Calculated properties

| Formula | Symmetry | System | Functional | Remark | Result | expt. |
|---|---|---|---|---|---|---|
| W₂MoSi₅C₈ | R3m | - | DFT-HSE06 | - | density of states N(E) averaged over approximately E_F ± 0.4 eV 0.230 states/eV per atom | - |
| monoclinic V₆C₅ | C2/m | neutral C vacancy (site 3 of 3), 33-atom supercell | DFT (LDA) | - | density of states N(E) averaged over approximately E_F ± 0.4 eV 0.547 states/eV per atom | - |
| NbNiSi₂ | P4/nmm | neutral Si vacancy (4-fold site), 32-atom supercell | DFT-HSE06 | - | density of states N(E) averaged over approximately E_F ± 0.4 eV 0.335 states/eV per atom; spin polarisation of the electronic states near the Fermi level -7.03 %; total spin magnetic moment of the cell 4.019 μB; maximum site-projected spin moment 0.530 μB | - |
| TaGe2 | P3212 | Co substituting for Ge, 1 in 18 | DFT-HSE06 | - | density of states N(E) averaged over approximately E_F ± 0.4 eV 0.236 states/eV per atom; spin polarisation of the electronic states near the Fermi level -1.66 %; total spin magnetic moment of the cell 1.891 μB; maximum site-projected spin moment 1.932 μB | - |
| Hf₄TaNb₃N₈ | Pm | Zr replacing Hf (site 3 of 4), 1 in every 8 substituted | DFT-HSE06 | - | density of states N(E) averaged over approximately E_F ± 0.4 eV 0.180 states/eV per atom | - |
| Hf₂SnSe₄Te₂ | P3m1 | Ta replacing Hf (next to 6 Se), 1 in every 8 substituted | HSE06+D3(BJ) | - | density of states N(E) averaged over approximately E_F ± 0.4 eV 0.194 states/eV per atom | - |
| Ti8C3P2N3 | P-3m1 | As substituting for P, 25% As | DFT-r2SCAN | - | density of states N(E) averaged over approximately E_F ± 0.4 eV 0.334 states/eV per atom | - |
| CrCo₂Zn₂ | I4/mmm | neutral Cr vacancy, 25-atom supercell | HISS | - | density of states N(E) averaged over approximately E_F ± 0.4 eV 0.345 states/eV per atom | - |
| TiSi | C2/c | - | DFT-r2SCAN | - | density of states N(E) averaged over approximately E_F ± 0.4 eV 0.434 states/eV per atom; polycrystalline shear modulus in the Voigt-Reuss-Hill approximation 99.30 GPa; E_Hill 245.3 GPa; polycrystalline Poisson's ratio ν (Hill average) 0.235; speed of sound (longitudinal, polycrystalline) 8.188 km s⁻¹; v_t (polycrystal) 4.820 km s⁻¹ | TiSi (Pnma): Young's modulus 214.84 GPa |
| MgLa₂CoC | P4/mmm | neutral C interstitial, 30-atom supercell | SG4 | - | density of states N(E) averaged over approximately E_F ± 0.4 eV 0.687 states/eV per atom | - |
| K₂MgCoH₆ | P3̄ | - | PBEsol+SOC | - | density of states N(E) averaged over approximately E_F ± 0.4 eV 0.279 states/eV per atom | - |
| Ta3Sn | P4/mmm | - | r2SCAN+SOC | - | density of states N(E) averaged over approximately E_F ± 0.4 eV 0.655 states/eV per atom | - |
| V2ZnN | R-3m | neutral V-on-Zn antisite, 28-atom cell | DFT-PBEsol | - | density of states N(E) averaged over approximately E_F ± 0.4 eV 0.599 states/eV per atom | - |
| hexagonal Mn₃Sn | P6₃/mmc | Li replacing Sn, 1 in every 6 substituted | HSE12s | doubtful: the cell may not be fully relaxed | density of states N(E) averaged over approximately E_F ± 0.4 eV 0.454 states/eV per atom; spin polarisation of the electronic states near the Fermi level -54.07 %; total spin magnetic moment of the cell 75.59 μB; maximum site-projected spin moment 4.316 μB | - |
| Pt₃Ge₄ | C2/m | - | DFT-PBEsol | - | density of states N(E) averaged over approximately E_F ± 0.4 eV 0.323 states/eV per atom | - |
| γ-Ti₃O₅ | - | F replacing O (site 1 of 3), 1 in every 20 substituted | r2SCAN+rVV10 | doubtful: the average over energy may be far from the value at the Fermi level itself, and can even change the other way | density of states N(E) averaged over approximately E_F ± 0.4 eV 0.665 states/eV per atom | - |
| Ti₂Mo₄Si₅ | C2/c | neutral Ti antisite on the Si site (next to 4 Mo, 2 Si and 4 Ti), 44-atom supercell | DFT-PBEsol | doubtful: it relaxed to a cell whose proportions differ from the given one's by over 8% | density of states N(E) averaged over approximately E_F ± 0.4 eV 0.639 states/eV per atom | - |
| Ni2AuIn | P6mm | - | DFT-r2SCAN | - | density of states N(E) averaged over approximately E_F ± 0.4 eV 0.756 states/eV per atom | - |
| beta-PdCu | - | - | DFT-PBEsol | - | density of states N(E) averaged over approximately E_F ± 0.4 eV 1.157 states/eV per atom | - |
| AgAl7 | R-3m | neutral H interstitial, 32-atom cell | DFT-HSE06 | - | density of states N(E) averaged over approximately E_F ± 0.4 eV 0.297 states/eV per atom | - |
| HfTi₇C₄N₄ | R3m | Fe replacing Ti (site 4 of 7), dopant: Fe, 4.76% | r2SCAN+rVV10 | - | density of states N(E) averaged over approximately E_F ± 0.4 eV 0.279 states/eV per atom; spin polarisation of the electronic states near the Fermi level -3.93 %; total spin magnetic moment of the cell 4.401 μB; maximum site-projected spin moment 3.404 μB | - |
| PdNi₇Ge₂Si₆ | Pm | - | SG4 | - | density of states N(E) averaged over approximately E_F ± 0.4 eV 0.303 states/eV per atom | - |
| Hf₂S₂TeSe | Imm2 | - | DFT-PBEsol | - | density of states N(E) averaged over approximately E_F ± 0.4 eV 0.150 states/eV per atom | - |
| CrMnAs | P4/nmm | vanadium replacing Mn, 1 in every 8 substituted | DFT-HSE06 | - | density of states N(E) averaged over approximately E_F ± 0.4 eV 0.085 states/eV per atom; spin polarisation of the electronic states near the Fermi level -15.34 %; total spin magnetic moment of the cell 1.999 μB; maximum site-projected spin moment 4.423 μB | - |
| Zr4Ag | I4/mmm | Au substituting for Ag, 1 in 5 | DFT-PBEsol | - | density of states N(E) averaged over approximately E_F ± 0.4 eV 0.951 states/eV per atom | - |
| Hf₆VAs₂ | P31m | Nb replacing Hf (12-fold site), 1 in every 18 substituted | r2SCAN+SOC | - | density of states N(E) averaged over approximately E_F ± 0.4 eV 0.692 states/eV per atom | - |
| Zr₅Ti₃N₄ | Pmm2 | - | DFT-HSE06 | - | density of states N(E) averaged over approximately E_F ± 0.4 eV 0.387 states/eV per atom | - |
| LaRh₆Ge₄ | P6̄m2 | Si replacing Ge (9-fold site), dopant: Si, 25% | DFT-r2SCAN | - | density of states N(E) averaged over approximately E_F ± 0.4 eV 0.370 states/eV per atom | - |
| CoNi4O8 | C2/m | Pt substituting for Ni (site 3 of 3), 1 in 8 | DFT-PBEsol | doubtful: the cell isn't fully relaxed | density of states N(E) averaged over approximately E_F ± 0.4 eV 0.567 states/eV per atom; spin polarisation of the electronic states near the Fermi level -26.61 %; total spin magnetic moment of the cell 1.653 μB; maximum site-projected spin moment 1.224 μB | - |
| Zr3Nb2MoN6 | P-6m2 | - | DFT-HSE06 | - | density of states N(E) averaged over approximately E_F ± 0.4 eV 0.343 states/eV per atom | - |
| Mg₆ZnGa | Fmmm | In replacing Mg (next to 2 Ga, 8 Mg and 2 Zn), 1 in every 24 substituted | optB88-vdW | - | density of states N(E) averaged over approximately E_F ± 0.4 eV 0.387 states/eV per atom | - |
| La2Ir4CuSi3 | P-4m2 | neutral Ir vacancy (site 2 of 3), 30-atom cell | r2SCAN+SOC | - | density of states N(E) averaged over approximately E_F ± 0.4 eV 0.497 states/eV per atom | - |